First-principles data

Within PBEsol, Pb2CdS3 [Imm2] (remark: doubtful) is found to have a harmonic mean of the directional hole effective masses of 0.425 m₀.